Simulation summary

Formula	System	Functional	Remark	Shortest bond from adsorbate C to surface Mo [Å]	Longest C-H bond length within the adsorbate [Å]
CH3 adsorbed on the Mo(321) surface with 7.2 preadsorbed CH3 per nm²	surface cell area 1.11 nm²	rev-vdW-DF2	the search may have missed a lower arrangement of the layer	2.32	1.11